Simulation summary

1. WC-gated stack (high-k: 1.4 nm HfO2, IL: 0.7 nm SiO2) with 3 N in the O plane: our DFT code (r2SCAN) threshold voltage 0.0268 V, sheet carrier concentration in the channel 11.4 10¹²/cm², effective work function of the gate electrode (Φm,eff) 4.23 eV
2. TiC on 1.8 nm HfO2 and 0.4 nm SiO2, cap plane with 1 Al, oxygen plane with 1 N, contact plane with 4 Hf: VASP (PBE) threshold voltage -0.233 V, sheet carrier concentration in the channel 20.4 10¹²/cm², effective work function of the gate electrode (Φm,eff) 3.96 eV
3. TiN-gated stack (high-k: 2.3 nm HfO2, IL: 0.5 nm SiO2) with 3 N in the O plane: VASP (PBE) threshold voltage -0.000797 V, log10 of the gate leakage current density -3.59 A/cm², effective work function of the gate electrode (Φm,eff) 4.20 eV
4. MoC on 1.8 nm HfO2 and 0.7 nm SiO2, cap plane with 2 Al: our DFT code (LDA) threshold voltage -0.0232 V, log10 of the gate leakage current density -2.50 A/cm², sheet carrier concentration in the channel 11.5 10¹²/cm², effective work function of the gate electrode (Φm,eff) 4.18 eV, work of separation (WoS) 6.12 J/m²
5. NbN on 1.8 nm HfO2 and 1 nm SiO2, cap plane with 1 Sc, oxygen plane with 1 C and 2 N, second plane with 2 vacant: our DFT code (r2SCAN) threshold voltage -0.0659 V, log10 of the gate leakage current density -4.05 A/cm², effective work function of the gate electrode (Φm,eff) 4.16 eV
6. TaC-gated stack (high-k: 2.1 nm HfO2, IL: 0.5 nm SiO2) with 3 N in the O plane: our DFT code (LDA) threshold voltage 0.166 V, log10 of the gate leakage current density -3.45 A/cm², sheet carrier concentration in the channel 9.40 10¹²/cm², effective work function of the gate electrode (Φm,eff) 4.36 eV, work of separation (WoS) 7.53 J/m²
7. HfN-gated stack (high-k: 2.1 nm HfO2, IL: 0.6 nm SiO2) with 3 C in the O plane: our DFT code (PBE) threshold voltage 0.302 V, log10 of the gate leakage current density -4.68 A/cm², effective work function of the gate electrode (Φm,eff) 4.51 eV, work of separation (WoS) 8.74 J/m²
8. VN/2.1 nm HfO2/0.7 nm SiO2 (cap plane: 1 Al + 2 Zr, O-plane vacancies: 3, contact-plane vacancies: 4): our DFT code (PBE) threshold voltage 0.348 V, log10 of the gate leakage current density -5.52 A/cm², sheet carrier concentration in the channel 4.94 10¹²/cm², effective work function of the gate electrode (Φm,eff) 4.56 eV, work of separation (WoS) 7.77 J/m²